First-principles data

With r2SCAN, we obtain for the (111) facet of Ti-Rh-Ir-Zn compound TiRhIrZn [F-43m] (outermost layer a half-occupied layer of Rh, subsurface Ti) a work function φ of 4.04 eV.
With r2SCAN, we obtain for the (0001) facet of lanthanum ruthenium silicide (LaRu₃Si₂) [P6/mmm] (outermost layer a half-occupied layer of LaSi₂, subsurface 3 Ru) a work function φ of 3.42 eV.
Calculations on the (100) facet of La-Rh-In compound La₂RhIn₈ [P4/mmm] (outermost layer 5 In, subsurface La₂RhIn₃) with r2SCAN yield a work function φ of 4.17 eV.
With r2SCAN, we obtain for the (001) surface of Ti3Pd5 [P4/mmm] (ending in Pd over Ti) a work function φ of 4.81 eV.
Calculations on the (100) facet of Ru-Al-Sn compound Ru₂AlSn [Fm-3m] (outermost layer a half-occupied layer of AlSn, subsurface 2 Ru) with r2SCAN yield a work function φ of 4.41 eV.
Calculations on the (001) facet of Fe-Co compound Fe₇Co [Immm] (outermost layer FeCo, subsurface 2 Fe) with r2SCAN yield a work function φ of 4.84 eV.
In the lab, VSi2 (P6222) shows a work function of 3.2 eV (298 K). Calculations on hexagonal vanadium disilicide(0001) (outermost layer VSi₂, subsurface VSi₂) with r2SCAN yield a work function φ of 4.04 eV.
With r2SCAN, we obtain for the (10-10) facet of vanadium molybdenum carbide (VMoC) [P3m1] (outermost layer Mo, subsurface C) a work function φ of 3.52 eV.
With r2SCAN, we obtain for chromium arsenide(10-10) [P6₃/mmc] (outermost layer As, subsurface 2 Cr) a work function φ of 5.29 eV.
With r2SCAN, we obtain for the (100) facet of Gd-Be compound GdBe₁₃ [Fm-3c] (outermost layer a half-occupied layer of Gd, subsurface 2 Be) a work function φ of 3.37 eV.
With r2SCAN, we obtain for the (01-12) facet of barium titanium ruthenium oxide (Ba₄TiRu₃O₁₂) [R-3m] (outermost layer BaO, subsurface BaO) a work function φ of 2.14 eV.
With r2SCAN, we obtain for the (10-11) facet of Y-Ni-Al compound YNi₃Al₉ [R32] (outermost layer a half-occupied layer of Al, subsurface Al and Ni) a work function φ of 4.58 eV.
With r2SCAN, we obtain for B2 MgAu(110) (outermost layer MgAu, subsurface MgAu) a work function φ of 4.10 eV.
Calculations on the (110) surface of cubic NiP2 [Pa-3] (ending in P over Ni2P2) with r2SCAN yield a work function φ of 5.00 eV.
Calculations on NaCl-type zirconium monoarsenide(110) (outermost layer ZrAs, subsurface ZrAs) with r2SCAN yield a work function φ of 3.93 eV.
With r2SCAN, we obtain for the (111) facet of neodymium nickel carbide (NdNiC₂) [Amm2] (outermost layer C, subsurface C and Nd) a work function φ of 3.12 eV.
Calculations on the (110) surface of PrCu3Ru4O12 [Im-3] (ending in half a plane of O over 2 O and O) with r2SCAN yield a work function φ of 6.00 eV.
Calculations on the (001) facet of calcium palladium gallium silicide (Ca₂Pd₃GaSi₄) [P-4m2] (outermost layer a half-occupied layer of Ca, subsurface Si) with r2SCAN yield a work function φ of 2.73 eV.
Calculations on Ti₄CO₅(201) [C2/m] (outermost layer O, subsurface Ti and Ti) with r2SCAN+U yield a work function φ of 3.22 eV.
Calculations on the (101) surface of MgPt7Ge2 [I4/mmm] (ending in half a plane of Mg over Pt) with r2SCAN yield a work function φ of 4.60 eV.
Calculations on the (001) facet of yttrium nickel iridium silicide (Y₂NiIr₄Si₃) [P-4m2] (outermost layer Y, subsurface Ir) with r2SCAN yield a work function φ of 2.74 eV.
Calculations on the (0001) facet of niobium vanadium sulfide (Nb₃VS₆) [P6₃22] (outermost layer V, subsurface 3 S) with r2SCAN yield a work function φ of 2.89 eV.
Calculations on the (0001) surface of NiAs-type CuSn [P63/mmc] (ending in Cu over Sn) with r2SCAN yield a work function φ of 4.08 eV.
Calculations on CaCu5-type SrCu₅(10-10) (outermost layer Cu, subsurface 2 Cu) with r2SCAN yield a work function φ of 4.43 eV.